First-principles data

tetragonal BaAl<sub>2</sub>Te<sub>4</sub> (space group No. 125), Al vacancy (V<sub>Al</sub>), site 2d at 0.75 0.25 0.5 by r2SCAN+rVV10 with HSE06 band edges → unpaired electrons (charge +1) 0.00, unpaired electrons (charge 0) 1, unpaired electrons (charge -2) 1, unpaired electrons (charge -3) 0.00
alpha-mercury sulfide, Li atom occupying a Hg lattice site (Li<sub>Hg</sub>) by r2SCAN+rVV10 with HSE06 band edges (remark: further charges may be stable) → unpaired electrons (charge +1) 0.00, unpaired electrons (charge 0) 1, unpaired electrons (charge -1) 0.00
rhombohedral Mg<sub>3</sub>WO<sub>6</sub> (space group No. 148), N atom occupying an O lattice site (N<sub>O</sub>), site 18f at 0.02 0.19 0.89 by r2SCAN with HSE06 band edges (remark: further charges may be stable) → unpaired electrons (charge +3) 0.00, unpaired electrons (charge +2) 1, unpaired electrons (charge +1) 0.00, unpaired electrons (charge -1) 0.00
orthorhombic Ti<sub>3</sub>GeO<sub>8</sub> (space group No. 21), Al atom occupying a Ge lattice site (Al<sub>Ge</sub>) by r2SCAN with HSE06 band edges → unpaired electrons (charge +2) 1, unpaired electrons (charge +1) 0.00, unpaired electrons (charge -1) 0.00